Simulation summary

crystal  space group  method  remark  result  measured
8H-carborundum  P6₃mc  PBEsol  -  calculated smallest direct gap 2.750 eV  SiC (cubic, F-43m): smallest direct gap 6.0 eV (300 K)
monoclinic HfPtS₄  P2/m  optB88-vdW  without LO-TO splitting  highest zone-center phonon 341 cm-1  -